{"formula": "TiN (titanium mononitride)", "sg": "Fm-3m", "case": "self-supporting film (orientation (110), thickness 0.45 nm), 3 atomic layers", "xc": "RPBE on rescaled r2SCAN geometries", "remark": "this method missed its lab check on elements' work functions", "Φ [eV]": 3.02}
{"formula": "the Al-terminated θ-CuAl2(110) / about 5 Å of melt-quenched TaN / Al-terminated θ-CuAl2(110) junction", "case": "mean of 3 small samples, listed from the bottom up, close-packed rows parallel", "xc": "r2SCAN meta-GGA", "remark": "this method missed its lab check; a learned potential made the glass; the film has reacted with the leads", "rigid W_sep at the weakest rigid cut [J/m2]": 2.45, "work of separation after relaxation at the weakest rigid cleavage plane [J/m2]": 2.30}
{"formula": "gallium and tantalum co-doped o-HfO2 (Pbcn), dopant contents 12.5% Ga and 12.5% Ta of cation sites", "case": "stress-free, one quasi-random Hf24Ga4Ta4O64 cell", "xc": "r2SCAN+rVV10", "mean Bader net atomic charge on gallium [e]": 2.04, "mean Bader net atomic charge on hafnium [e]": 2.74, "mean Bader net atomic charge on tantalum [e]": 3.05, "mean Bader net atomic charge on oxygen [e]": -1.34}
{"formula": "BHBr2* → BHBr* + Br* on Mo(321)", "xc": "optB88-vdW//rev-vdW-DF2", "remark": "not checked against measurements", "reaction energy E_rxn, non-interacting separate adsorbates [eV]": -1.12}